Calculated properties

1. ferroelectric orthorhombic hafnium oxide, silicon–hydrogen defect pair (Si_Hf–H_i): HSE06 net magnetic moment of the defect with charge +1 0 Bohr magnetons, net magnetic moment of the defect with charge -1 0 Bohr magnetons